Computed values

compound & space group & case & method & remark & result \\
\hline
copper(I) phosphide & P63cm & - & rev-vdW-DF2 & not checked against measurements & ΔGf at T = 200 °C (harmonic, reference states: solid Cu, black P) -0.053 eV/atom; ΔGf at T = 300 °C (harmonic, reference states: solid Cu, black P) -0.061 eV/atom; ΔGf at T = 400 °C (harmonic, reference states: solid Cu, black P) -0.069 eV/atom \\
GaN(10-10), with one F on each top Ga and one H on each top N & - & - & HSE06 ΔSCF on r2SCAN+rVV10 geometries & its lab check passed, but had no case like this; its calibration, in a metal, may not carry over & gallium 2p3/2 ionisation energy (interior line, approx. 6 Å below the surface, relative to vacuum, calibrated against a single measured line) 1123.79 eV \\
(2×1)-reconstructed Si(100) carrying one Cl on every dimer atom & - & etch step (*Si)GeCl3 + HCl(g) → *SiH + GeCl4(g) (HCl breaking the last Ge-Si back bond; once the site has reacted with 2 Cl2; Ge in place of the reacting Si atom), 1.18 nm^2 surface supercell & transition-state theory on HSE06-D3(BJ)//r2SCAN+rVV10 & r2SCAN+rVV10 missed its lab check on barriers; includes the strain of a crowded layer & log10 of the rate of passing over the activation barrier in s⁻¹ per available site, gas reactant at 1 Torr, 25 °C -0.4; log10 of the rate of passing over the activation barrier in s⁻¹ per available site, gas reactant at 1 Torr, 250 °C 1.5; log10 of the rate of passing over the activation barrier in s⁻¹ per available site, gas reactant at 1 Torr, 600 °C 2.7; log10 kf (s⁻¹) at 25 °C, from an intermediate over the barrier -0.4; log10 kf (s⁻¹) at 250 °C, from an intermediate over the barrier 4.4; log10 kf (s⁻¹) at 600 °C, from an intermediate over the barrier 6.9 \\
Σ19 (532)[-111] symmetrical tilt grain boundary in body-centered cubic molybdenum & - & - & RPBE & the same calculation in r2SCAN missed its lab check & grain-boundary energy, γGB 1.597 J m-2 \\
hydroxylated monoclinic ZrO2 (-111) surface with a bridging OH density of 4.5 nm⁻² & - & reaction O-H* + MoCp2H2 → O-MoH(C5H5)2* + H2 (MoCp2H2 = bis(cyclopentadienyl)dihydridomolybdenum), simulation cell cross-section 1.33 nm² & optB88-vdW//r2SCAN+rVV10 & not checked against measurements & ΔE, separated reactants → adsorbed products -0.94 eV; ΔEr for non-interacting reactants going to non-interacting products -0.79 eV; by-product desorption energy 0.15 eV \\
IGZO & P2/m & Sb at the Ga position, Ga and Zn ordered in rows, charge +1, spin 1/2, about Cs symmetry, nucleus: Zn with 4 O at 1.95 to 2.03 Å, 3.25 Å from the atom with the most spin, mean of 2 alike & DD-PBE0 on HSE06 geometries & this charge is never the stable one & ⁶⁷Zn electric quadrupole coupling e²qQ/h 11.0 MHz; N↑ − N↓ in the atom's Voronoi cell 0.013 electrons \\
electron-induced cleavage of a free BCl2(OH) molecule into neutral BCl2, the OH⁺ fragment ion and 2 outgoing electrons & - & - & CCSD(T)//ωB97X-D3(BJ) & not checked against measurements & thermodynamic threshold (T = 0 K) 19.22 eV \\
4H-SiC & P63mc & C on Si's site next to Ti on Si's site, 4H polytype, charge 0, C1 symmetry & RPBE at r2SCAN's lattice & the defect has a further local mode, which wasn't calculated & ⟨d(C–C)⟩ over 3 C neighbors of the defect C 1.647 angstrom \\
gas-phase reaction Al(NMe2)3 → Al(NMe2)2 + NMe2 & - & - & a collision-limit estimate on r2SCAN-D4//PBE0-D3(BJ) & not checked against measurements & log10 k∞ (s⁻¹), upper bound, 200 °C -18.4; log10 k∞ (s⁻¹), upper bound, 300 °C -11.7; log10 k∞ (s⁻¹), upper bound, 400 °C -6.9 \\
NbF4 on Si-terminated NbSi2(10-12) & - & - & r2SCAN+rVV10//rev-vdW-DF2 & the same calculation in rev-vdW-DF2 missed its lab check; some starts fell apart, so it may be short-lived & surface binding energy of the adsorbate, Eb (negative if bound) -2.27 eV; ΔEf (vs. Nb(s), HF(g), H2(g)) -5.27 eV \\
In-Ga-Zn oxide (amorphous, 5:1:6 metal atomic ratio) & - & Ga atom (bonded to 4 O at 1.82 to 1.92 Å), non-defective cell, melt-quench realization 2 & HSE06 on r2SCAN geometries & such values missed their lab check; a learned potential made the glass & ⁷¹Ga C_Q -16.6 MHz \\
the gas-phase ion-pair formation e⁻ + Ir(SiH3)(CO)3 → Ir(SiH3)(CO)2⁻ + CO⁺ + e⁻ & - & - & r2SCAN-D4//ωB97X-D3(BJ) & not checked against measurements & thermodynamic threshold (T = 0 K) 13.70 eV \\